| formula | symmetry | system | theory | result |
|---|---|---|---|---|
| cubic ordered Ba0.75Sr0.25Te | Pm-3m | +1% uniaxial strain along [110] | PBEsol | reciprocal of the direction-averaged inverse hole effective mass 0.354 m_e; ΔE vs. the undeformed cell 0.464 meV/atom; applied uniaxial stress (σ > 0 for tension) 0.367 GPa |
| rhombohedral TiSiC2 | R3m | +2% biaxial strain in the (0001) plane | WC | reciprocal of the direction-averaged inverse hole effective mass 1.344 m_e |